DFT (PBEsol) predicts that Cs₂LiTlF₆ (space group Fm-3m) has a net moment of 0.00 μB per atom. DFT (r2SCAN) gives CsZnI₃ (space group P-1) a net moment of 0.00 μB per atom. DFT (r2SCAN) predicts that Sc2Pt (space group Pnma) has a net moment of 0.00 μB per atom. DFT (r2SCAN) gives andalusite (Al₂SiO₅) a net moment of 0.00 μB per atom. DFT (r2SCAN) gives LaAuSb (space group P-6m2) a net moment of 0.00 μB per atom. optB86b-vdW predicts that AuCl (space group Cmme) has a net moment of 0.00 μB per atom. DFT (r2SCAN) predicts that TiBe (space group Pm-3m) has a net moment of 0.00 μB per atom. DFT (r2SCAN) gives D03 YMg₃ a net moment of 0.00 μB per atom. DFT (r2SCAN) predicts that LiMgPtSi (space group F-43m) has a net moment of 0.00 μB per atom. DFT (r2SCAN) gives NiGe (nickel germanide) (space group P4/nmm) a net moment of 0.00 μB per atom. DFT (r2SCAN) predicts that LiMg₂Si (space group Fm-3m) has a net moment of 0.00 μB per atom. DFT (r2SCAN) gives Cs₂TlIrBr₆ (space group Fm-3m) a net moment of 0.00 μB per atom. r2SCAN+rVV10 gives TlCuHfSe3 (space group Cmcm) a net moment of 0.00 μB per atom. r2SCAN+rVV10 gives HfSeS₂ (space group P2₁/m) a net moment of 0.00 μB per atom. DFT (r2SCAN) predicts that YCu5Sn (space group Pnma) has a net moment of 0.00 μB per atom. HSE06+D3 predicts that CsCrCl₃ (cesium chromium trichloride) (space group I4/mcm) has a net moment of 0.00 μB per atom. DFT (PBEsol) gives Zr6OsSb2 (space group P-62m) a net moment of 0.00 μB per atom. DFT (PBEsol) predicts that SrAlSi (space group P63/mmc) has a net moment of 0.00 μB per atom. DFT (r2SCAN) predicts that Mg₂Pd₅CdPb₂ (space group R3m) has a net moment of 0.00 μB per atom. DFT (PBEsol) gives pyrite-type rhodium disulfide a net moment of 0.00 μB per atom. hybrid DFT (HSE06) predicts that ThNI (thorium nitride iodide) (space group P4/nmm) has a net moment of 0.00 μB per atom. rev-vdW-DF2 gives W₃Se₄S₂ (space group P-6m2) a net moment of 0.00 μB per atom. DFT (r2SCAN) predicts that Li2S (space group P4/nmm) has a net moment of 0.00 μB per atom. DFT (r2SCAN) predicts that Ca₃PtAu₄ (space group P-6) has a net moment of 0.00 μB per atom. r2SCAN+rVV10 predicts that RuAsTe (space group P2₁/c) has a net moment of 0.00 μB per atom. r2SCAN+rVV10 gives La6Ge3I5 (space group C2/m) a net moment of 0.00 μB per atom. r2SCAN+rVV10 gives rock-salt rubidium chloride (space group Fm-3m) a net moment of 0.00 μB per atom. r2SCAN+rVV10 gives Mn₂I₃Br (space group P3m1) (remark: the magnetic order is undecided) a net moment of 0.00 μB per atom. DFT (r2SCAN) gives YSnBr (space group P4/nmm) a net moment of 0.00 μB per atom. DFT (r2SCAN) gives SrRhHgH (space group P-6m2) a net moment of 0.00 μB per atom. r2SCAN+D4 predicts that CdGeCl4 (space group P3m1) has a net moment of 0.00 μB per atom. DFT (PBE) predicts that PbBi2O5 (space group C2/c) has a net moment of 0.00 μB per atom.